Calculated properties

L12 Pt3Ag; DFT-PBEsol; ⟨vF⟩ 4.325 10⁵ m/s
tetragonal InPbTe2 (indium lead telluride) in P4/mmm; DFT-r2SCAN (remark: doubtful); ⟨vF⟩ 5.795 10⁵ m/s
tetragonal ZrMoN2 (zirconium molybdenum nitride) in P4/mmm; DFT-r2SCAN (remark: doubtful); ⟨vF⟩ 4.986 10⁵ m/s
RhPd3 in C2/m; DFT-PBEsol; ⟨vF⟩ 2.489 10⁵ m/s; total energy with respect to the Pmmn structure -48.40 meV/atom
tetragonal Ti3In intermetallic in P4/mmm; DFT-PBEsol (remark: doubtful); ⟨vF⟩ 1.925 10⁵ m/s
PbSiC2 in Pmm2; DFT (LDA) (remark: doubtful); ⟨vF⟩ 6.679 10⁵ m/s
tetragonal NbPt intermetallic in P4/nmm, in the unit cell of NbCu; DFT-PBEsol (remark: doubtful); ⟨vF⟩ 4.726 10⁵ m/s
CoAg2Cu in P4/mmm, on the lattice of CoPt2Cu; DFT (LDA) (remark: doubtful); ⟨vF⟩ 2.805 10⁵ m/s